First-principles data

Q: What does HSE06+D3 give for Bi$_{2}$CoSnO$_{6}$ (bismuth cobalt tin oxide) [P2$_{1}$/c]?
A: The ΔE$_{f}$ is -1.41 eV/atom.

Q: What does r²SCAN give for a (110) slab of InTi$_{2}$Se$_{4}$ (indium titanium selenide) [Fd$\bar{3}$m]?
A: The surface energy γ is 0.49 J/m^2.

Q: What does r²SCAN+rVV10 give for Rb$_{2}$NiCr$_{2}$Te$_{4}$ (rubidium nickel chromium telluride) [Fmmm]?
A: The B$_{0}$ is 19 GPa.

Task: estimate the the RPA on the spins' coupling (on r²SCAN+U's orbitals) result for KLaTc$_{2}$O$_{6}$ (potassium lanthanum technetium oxide) [Cmmm].
Answer: RPA energy difference ΔE = E(AFM) − E(FM) -356 meV per magnetic atom

Task: estimate the r²SCAN result for Cd8Ru3Nb5O28 [C2].
Answer: average volume per atom 12.4 Å³ per atom

Task: estimate the HSE result for Ba2Fe2O5 [Ama2].
Answer: calculated smallest direct gap 3.13 eV, calculated band gap including spin-orbit coupling 3.12 eV, calculated density 5.74 g cm⁻³ and signed distance to the hull of all other phases (positive above) 36 meV per atom

Task: estimate the r²SCAN result for Cu$_{2}$AuGe (copper gold germanide) [Pmma].
Answer: average volume per atom 15.8 Å³ per atom

When Cr2O3 (eskolaite, R-3c) is measured, the bulk modulus is 231 GPa (isothermal, high-pressure XRD).
Q: What does r²SCAN+U give for chromia (Cr$_{2}$O$_{3}$) [P321]?
A: The B$_{0}$ is 228 GPa.

Task: estimate the HSE result for FrAu intermetallic [Pm$\bar{3}$m].
Answer: calculated E$_{gap}$ 1.10 eV

Task: estimate the r²SCAN result for AgHg$_{6}$InSi$_{4}$O$_{4}$F$_{24}$ [P1].
Answer: calculated density 7.05 g cm⁻³, signed distance to the hull of all other phases (positive above) 45 meV per atom and E$_{coh}$ 3.82 eV/atom

Task: estimate the PBEsol+DMFT at 600 K with a fixed double counting, paramagnetic result for MnFeAl$_{2}$ intermetallic [I4/mmm] (double counting: fixed, bands: pbesol, kelvin: 600).
Answer: PM-state E$_{gap}$ (DMFT) 0.0 eV, long-time local moment from DMFT 2.91 μB and equal-time local moment from DMFT 3.18 μB

Task: estimate the r²SCAN result for a (112) slab of TiMnCo$_{4}$Ge$_{2}$ (titanium manganese cobalt germanide) [P4/mmm].
Answer: surface energy γ 2.11 J/m^2

Task: estimate the r²SCAN result for Ba$_{2}$PF [Pca2$_{1}$].
Answer: calculated density 4.53 g cm⁻³, signed distance to the hull of all other phases (positive above) 44 meV per atom and E$_{coh}$ 4.39 eV/atom

Task: estimate the r²SCAN result for Ti2Mn3Ge [P63/mmc].
Answer: G 92 GPa and Young's modulus E 209 GPa

Task: estimate the r²SCAN result for Cr$_{3}$Ni$_{3}$Pd intermetallic [Pbcm].
Answer: net spin moment 0.00 μ_B/atom

Q: What does r²SCAN give for ZnTaN2 [R-3m]?
A: The net spin moment is 0.00 μ_B/atom.